First-principles data

According to DFT-r2SCAN, a Zn atom (neighbours O at 1.91, 1.97, 1.98 and 2.02 Å; nearest metal Zn at 2.98 Å; 3.57 Å from the defect) at an O vacancy holding one H (charge 0; as H on metal; the missing O was bonded to 2 Ga and 2 Zn; nearest metals Zn at 1.7 Å, Zn at 2.0 Å, Ga at 2.2 Å, Ga at 2.4 Å and Zn at 3.4 Å) in amorphous-phase InGaZnO4 (remark: not checked against measurements; a learned potential made the glass; the isotropic part lacks core polarization; this form is never the stable one in HSE06) has an a_iso(⁶⁷Zn) of 13.3 MHz, a ⁶⁷Zn hyperfine tensor eigenvalue closest to zero of 11.9 MHz, a ⁶⁷Zn HFC tensor principal value of intermediate magnitude of 12.6 MHz and a largest-magnitude ⁶⁷Zn A-tensor principal component of 15.5 MHz.
According to r2SCAN ΔSCF, a hydroxyl's O at interstitial H (charge -1; with two electrons trapped on metals) in amorphous In-Ga-O with In:Ga = 1:1 (remark: a learned potential made the glass; some sites may ionize in a larger cell; some sites aren't minima in HSE06; most sites include a lasting rearrangement of the glass; most sites are probably less stable than at charge +1) has a 1σ spread of the O 1s core-level binding-energy shift over 32 sites of 0.53 eV.